Computed values

monoclinic hafnia, C-W pair (CO–WHf), net charge +2, at the O lattice position having 3 Hf atoms 2.04 to 2.14 Å away / DFT-r2SCAN (remark: such values missed their lab check, which had only other elements) / initial-state Hf 4f binding-energy shift from the perfect crystal (one atom 3.1 Å from the defect's centre) 0.62 eV / initial-state Hf 4f binding-energy shift from the perfect crystal (one atom 3.2 Å from the defect's centre, the lower in value of 2 sorts there) 0.27 eV / initial-state Hf 4f binding-energy shift from the perfect crystal (mean over 2 atoms 3.2 Å from the defect's centre, the higher in value of 2 sorts there) 0.66 eV